According to PW91, Cd₃MgSn₂O₈ in Pm, monoclinic ((100) in-plane biaxial strain of -2%) has a theoretical Eg (direct) of 1.037 eV.
At the SevenNet-l3i5 (machine-learned potential) level, SnSi3 in Fmm2 (-0.75% biaxial strain in the (010) plane) shows a cell volume per atom of 24.8 A^3/atom.
According to PBE+D3(BJ), MoSSe in Cm, monoclinic ((100) in-plane biaxial strain of -3.6%) (remark: doubtful) has an electron band mass of 0.43 m₀.
At the SevenNet-0 (machine-learned potential) level, InAg₃O₂ in R3̄m, rhombohedral shows a GH of 4.43 GPa, a Young's modulus (Voigt–Reuss–Hill average) of 12.95 GPa, a C11 of 60.77 GPa, a C12 of 44.77 GPa, a C13 of 54.41 GPa and a C33 of 94.49 GPa.